Calculated properties

tetragonal Rb2HfI2Cl4 (I4/mmm) by DFT-PBE (remark: doubtful: the cell and its end members may not have kept one structure) => energy of mixing from Rb2HfCl6 and Rb2HfI6 in the Fm-3m structure 8.260 meV/atom
orthorhombic Rb2HfI3Cl3 (Fmm2) by WC (remark: doubtful: it includes the strain energy of another functional's geometry) => energy of mixing from Rb2HfCl6 and Rb2HfI6 in the Fm-3m structure 10.60 meV/atom